Calculated properties

When CaMg5As4 (P-3m1, trigonal) is calculated with HSE06, the calculated lowest direct band-gap energy E_dir is 1.978 eV and the directionally averaged hole effective mass (harmonic mean) is 0.246 m_0.

We ran optB88-vdW on ReSSe (R3m) and found that its D(E) averaged from about 0.2 eV below to about 0.2 eV above EF is 0.975 states/eV per atom and its average vF is 2.418 10⁵ m/s.

When Co2CuAl4 (R-3m, rhombohedral) is calculated with PBEsol, the lowest Γ-point phonon frequency excluding acoustic modes (imaginary reported as negative) is 133.7 cm⁻¹.

We ran ωB97X on C4H12F4O2Se2Sn2 (P-1) and found that its calculated lowest direct band-gap energy E_dir is 9.637 eV.